{"compound": "NbW2", "space_group": "Cmmm", "system": "(010) surface, 9.1 Å film", "method": "RPBE", "density of states within about 0.2 eV of the Fermi level [states/eV per atom]": 0.780}
{"compound": "WGe2 (tungsten digermanide)", "space_group": "#139", "system": "(100)-oriented surface, 11.6 Å thin film", "method": "DFT (PBEsol)", "density of states within about 0.2 eV of the Fermi level [states/eV per atom]": 0.511}
{"compound": "Co1 Fe1 Ni2", "space_group": "#25", "system": "(110)-oriented surface, 4.1 Å thin film", "method": "DFT (PBE)", "density of states within about 0.2 eV of the Fermi level [states/eV per atom]": 1.131, "spin polarisation near the Fermi level [%]": -66.29, "largest spin moment on one atom [μB]": 2.888}
{"compound": "fcc iridium", "system": "(110)-oriented surface, 8.1 Å thin film", "method": "r2SCAN+rVV10", "density of states within about 0.2 eV of the Fermi level [states/eV per atom]": 1.151}
{"compound": "L12 Pt3Mn", "space_group": "Pm-3m", "method": "DFT (r2SCAN)", "density of states within about 0.2 eV of the Fermi level [states/eV per atom]": 0.706, "mean Fermi velocity [10⁵ m/s]": 4.789, "spin polarisation near the Fermi level [%]": 21.28, "largest spin moment on one atom [μB]": 4.064, "measured": "ordered moment = 3.6 μB (for Mn)"}
{"compound": "Bi1 Rh1", "system": "(10-10) surface slab, t ≈ 7 Å, outermost Bi atoms replaced with Sn", "method": "DFT (PBEsol)", "remark": "doubtful", "density of states within about 0.2 eV of the Fermi level [states/eV per atom]": 0.640}
{"compound": "Ti2GeSi3", "space_group": "C2", "system": "(100) surface, 4.2 Å film", "method": "DFT (LDA)", "density of states within about 0.2 eV of the Fermi level [states/eV per atom]": 0.692}
{"compound": "Cd1 La1", "system": "(110) surface slab, t ≈ 11 Å, outermost Cd atoms replaced with Mg", "method": "AM05", "density of states within about 0.2 eV of the Fermi level [states/eV per atom]": 1.090}